* KSrBi in P63/mmc, no. 194: r2SCAN+rVV10 cell volume per atom 36.4 Å³/atom